{"formula": "RuF adsorbed on Ru(0001)", "xc": "optB88-vdW//rev-vdW-DF2", "remark": "the same calculation in rev-vdW-DF2 missed its lab check", "formation energy (reference species: Ru(s), HF(g), H2(g)) [eV]": 0.12}